AlCs2Br5 (I4/mcm) by r2SCAN+rVV10 -> volume 43.5 Å³ per atom
MoTl4O5 (Cc) by r2SCAN -> volume 23.5 Å³ per atom